ScAu5 (P-62m), (10-10) surface, 8.6 Å film by SG4 (remark: doubtful: it includes the strain energy of another functional's geometry) => surface energy γ 1.2 J/m²
CsMg4P4Rb3 (I4mm, #107) by TASK => electron effective mass m* 0.43 m0
AuGa2LaPt (110) surface (P4/nmm, #129), 6.6 Å film by HSE06 hybrid DFT (remark: doubtful: it includes the strain energy of another functional's geometry) => surface energy γ 1.2 J/m²
CdHg2S3 (100) surface (Imm2, #44), 6.2 Å film by DFT (PBEsol) => surface energy γ 0.3 J/m²
Sc2GeSb2Te7 (P-3m1), Br substituting for Te (next to 3 Sc), 1 in 21 by HSE06 hybrid DFT (remark: doubtful: the moment doesn't fit the electron count, so bands are partly filled on this k-mesh) => calculated largest energy gap near the Fermi level 0.310 eV, calculated E_LUMO − E_HOMO 0.000 eV, total spin magnetic moment of the cell 0.500 μ_B, maximum spin magnetic moment on a single atom 0.097 μ_B
C54 Al2Ru, P-on-Ru substitution, 1 in 8 by r2SCAN meta-GGA => energy of substitution 4.6 eV
Cl4ORe (I4, #79), S-on-O substitution, 1 in 5 by rVV10 (remark: doubtful) => calculated largest energy gap near the Fermi level 0.291 eV
Ga4NPAs2 (Amm2), Te substituting for As, 1 in 8 by HSE06 hybrid DFT => calculated E_LUMO − E_HOMO 0.000 eV
Al5In3P6Sb2 (Cm, #8), neutral missing P atom (site 1 of 6), 48-atom cell, from the pure elements by HSE06 hybrid DFT (remark: doubtful: it includes the strain energy of another functional's geometry) => formation energy E_f 4.5 eV
AlAuGa5La (P4mm, #99) by r2SCAN meta-GGA => E_f -0.4 eV atom⁻¹
HfSe8TiV2 (C2/m, #12), free-standing 2D crystal, 1 layer by PBEsol+DMFT => largest lasting magnetic moment of any d shell in the paramagnetic regime 1.009 μ_B, max. instantaneous d moment 1.998 μ_B, quasiparticle mass enhancement factor m*/m_b 1.886
cubic rubidium hexaiodopalladate by r2SCANh => calculated largest energy gap near the Fermi level 0.570 eV, calculated E_LUMO − E_HOMO 0.570 eV